According to HSE06@PBE, the (11$\bar{2}$0) Cd3 Se2 Te1 surface (space group P3m1) (9.0-Å-thick slab) has an ionization energy of 6.1 eV.
According to r2SCAN, Al5 Cu1 Ni1 Pt2 (space group P3m1) has a calculated band gap of 0.0 eV.
According to PBE+D3(BJ), a sheet of Br1 I1 Nb1 O1 (space group C2) (N = 2 layers) has a calculated smallest direct gap of 0.911 eV.
According to PET-MAD-S 1.6 (machine-learned potential), S1 Se2 Te3 Zn6 (space group P31m) has a bulk modulus of 55 GPa.
At the SCAN level, Al1 In2 N7 Sc4 (space group Imm2) shows a calculated band gap of 1.5 eV.
At the MACE-MPA-0 (machine-learned potential) level, a neutral vacancy on the vanadium sublattice (v$_{\mathrm{V}}$) in Hf1 N2 V1 (space group P$\bar{6}$m2) (32-atom cell, chemical potentials of the pure elements) shows a formation energy of 0.6 eV.
At the PBEsol level, Co1 Fe2 (space group Fmmm) shows a volume of 11 Å³/atom.
According to MACE-MPA-0 (machine-learned potential), Mg2CdZnO4 (space group P4mm) has a bulk modulus of 120 GPa.
At the PBE level, the (001) surface of RbLiF2 (space group C2/c) (7.7 Å film) shows an electron affinity of 0.9 eV.
At the PBEsol level, A15 Cr$_3$Si shows a formation energy of -0.4 eV/atom. Measurements on Cr3Si (Pm-3n) find a formation enthalpy of -30 kcal/mol (298 K).
At the vdW-DF level, chlorine replacing selenium (ClSe) (next to 3 Nb) in Mo1 Nb1 Se4 (space group P$\bar{6}$m2) (with 6.25% chlorine) shows a density of states within about 0.4 eV of the Fermi level of 0.324 states/eV per atom.
At the PBE level, the (11-20) surface of Zr2IrAuSn2 (space group R3m) (11.3 Å film) (remark: doubtful: it includes the strain energy of another functional's geometry) shows a surface energy of 1.6 J/m2.